DFT results

r2SCAN+rVV10 with HSE06 band edges gives a Se self-interstitial in rubidium copper tantalum selenide (Rb$_2$CuTaSe$_4$) (Fddd) (Δμ at the growth limit of lowest defect ΔH$_f$) an energy of formation for net charge +2 with the electron chemical potential at the VBM of 0.81 eV, an energy of formation for net charge +1 with the electron chemical potential at the VBM of 0.68 eV, an energy of formation for net charge 0 with the electron chemical potential at the VBM of 1.01 eV, an energy of formation for net charge -1 with the electron chemical potential at the VBM of 3.34 eV and an energy of formation for net charge -2 with the electron chemical potential at the VBM of 6.20 eV.

r2SCAN+rVV10 with HSE06 band edges gives As at the S position in Ga$_2$TeS$_4$ (I4/m) a (0/-1) CTL above the VBM of 0.61 eV and a (0/-1) CTL below the CBM of 1.98 eV.

r2SCAN meta-GGA gives the (11-1) surface of β-Mg2P2O7 (C2/m) (ending in half a plane of O over half a plane of O and P) an E$_{surf}$ of 1.1 J/m².

r2SCAN+rVV10 gives the (1 0 1) surface plane of cotunnite-type barium chlorobromide (Br termination above Ba) an occupied surface-state energy relative to the VBM of 0.75 eV and an isotropic surface stress f (tensile positive) of 0.5 N/m.

r2SCAN with HSE06 band edges gives Ba at the Cs position in cubic perovskite caesium calcium fluoride (Pm-3m) (Δμ at the growth limit of lowest defect ΔH$_f$) (remark: further charges may be stable) a midgap formation energy of -2.22 eV.

r2SCAN meta-GGA predicts that the (11-1) surface of AgBi3S5 (C2/m) (ending in S over BiS) has a calculated surface bandgap E$_g$ of 0.74 eV.

r2SCAN meta-GGA gives the (1 1 2) surface plane of Cu-Al compound Cu$_3$Al (I4/mmm) (Cu$_3$Al termination above Cu$_3$Al) an E$_{surf}$ of 1.5 J/m².

HSE06 hybrid DFT predicts that interstitial Ag in beta-Ga2O3 (C2/m) has a zero-phonon energy for electron capture at a centre of charge +2 of 3.26 eV, a relaxation energy E$_{rel}$ (electron capture, initial charge +2) of 0.87 eV, an E$_{em}$ (radiative e⁻ capture, initial charge +2) of 2.40 eV and an emission FWHM at room temperature for electron capture in charge state +2 of 0.62 eV.

DD-RSH-CAM gives Hf at the Al position in wurtzite aluminium nitride (P6$_3$mc) (remark: further charges may be stable) a (+1/0) CTL above the VBM of 5.62 eV, a (+1/0) CTL below the CBM of 0.85 eV, a (0/-1) CTL above the VBM of 6.27 eV and a (0/-1) CTL below the CBM of 0.20 eV.

r2SCAN meta-GGA gives the (1 1 0) surface plane of ε-Cu$_3$Sn (Cmcm) (a half layer of Cu termination above Cu (out of CuSn), CuSn, 2 Cu, Sn (out of CuSn), a half layer of Cu and CuSn) an electron work function of 4.5 eV.

r2SCAN+rVV10 predicts that the (0 0 1) surface plane of copper magnesium indium selenide (CuMg$_2$InSe$_4$) (Cm) (Cu termination above Se, from the bulk band edges) has a CBM depth below vacuum of 4.3 eV.

r2SCAN meta-GGA gives a neutral missing Mg atom in magnesium chromium tantalum nitride (Mg$_2$CrTaN$_4$) (P2/m) (Wyckoff position 1e at (0.5, 0.5, 0), Mg-rich limit) a defect formation energy without geometry optimisation of 5.38 eV and a change in total magnetic moment of 0.1 μB.

r2SCAN meta-GGA predicts that the (1 0 2) surface plane of rubidium lithium oxide (RbLiO) (Pnma) (Li termination above Rb) has a calculated surface bandgap E$_g$ of 1.29 eV.

r2SCAN meta-GGA predicts that the (010) surface of GdNiIn2 (Cmcm) (ending in Gd over 2 In) has an isotropic surface stress f (tensile positive) of 0.2 N/m.

r2SCAN with HSE06 band edges gives an Al self-interstitial in olivine-type magnesium thioaluminate (Δμ at the growth limit of lowest defect ΔH$_f$) (remark: further charges may be stable) an energy of formation for net charge +3 with the electron chemical potential at the VBM of -4.13 eV, an energy of formation for net charge +2 with the electron chemical potential at the VBM of -1.76 eV and an energy of formation for net charge +1 with the electron chemical potential at the VBM of 0.48 eV.

r2SCAN meta-GGA gives the (11-20) surface of Zr3Pd2PtIn3 (P-62m) (ending in half a plane of In over Pd2Pt) an electron work function of 4.4 eV.

r2SCAN with HSE06 band edges gives a Sb-on-Cs antisite in cesium tetrafluoroantimonate (Pbam) (4g site at (0.09, 0.12, 0), under growth conditions most favorable to the defect) (remark: From another starting structure this defect rearranged the whole cell, so a lower form exists, its energies are upper limits, and its levels may be wrong) an energy of formation for net charge +4 with the electron chemical potential at the VBM of -4.32 eV, an energy of formation for net charge +3 with the electron chemical potential at the VBM of -4.35 eV, an energy of formation for net charge +2 with the electron chemical potential at the VBM of -3.84 eV, an energy of formation for net charge +1 with the electron chemical potential at the VBM of -0.11 eV, an energy of formation for net charge -1 with the electron chemical potential at the VBM of 6.14 eV and an energy of formation for net charge -2 with the electron chemical potential at the VBM of 10.11 eV.

r2SCAN meta-GGA predicts that the (1 1 0) surface plane of Ti-W-Ir compound Ti$_3$WIr$_2$ (Cmmm) (Ti termination above W) has an electron work function of 4.0 eV.

r2SCAN+rVV10 with HSE06 band edges predicts that a F-for-Se substitution in Cd₄TeSeS₂ (No. 121) has a (+1/-1) CTL above the VBM of 1.29 eV and a (+1/-1) CTL below the CBM of 0.30 eV.

r2SCAN meta-GGA predicts that the (110) surface of A15 V3Ga (Pm-3n) (ending in half a plane of V over V and, on the other side, ending in half a plane of V over 2 Ga) has an average surface energy of 2.46 J/m² and a half the trace of the mean surface stress tensor (tensile positive) of 1.5 N/m.

HSE06 hybrid DFT gives the (001) surface of α-Sr2V2O7 (P-1) (ending in O over O and SrO2, from the bulk band edges) a CBM depth below vacuum of 2.7 eV.

r2SCAN with HSE06 band edges gives a missing Zn atom in copper zinc indium sulfide (CuZn$_3$InS$_5$) (P1) (1a position with (x, y, z) = (0.99, 0.4, 0.79)) (remark: further charges may be stable) an unpaired-spin count for q = 0 of 0.00, an unpaired-spin count for q = -1 of 1 and an unpaired-spin count for q = -2 of 0.00.

r2SCAN with HSE06 band edges gives In at the Zn position in zinc rhodate (Fd-3m) (remark: further charges may be stable) an unpaired-spin count for q = +1 of 0.00 and an unpaired-spin count for q = 0 of 1.

r2SCAN with HSE06 band edges predicts that Li at the Sr position in strontium bismuth oxide (SrBi$_2$O$_6$) (P-31m) (at the chemical potentials of the host's decomposition phases) has an energy of formation for net charge +1 with the electron chemical potential at the VBM of 2.08 eV and an energy of formation for net charge -1 with the electron chemical potential at the VBM of 4.08 eV.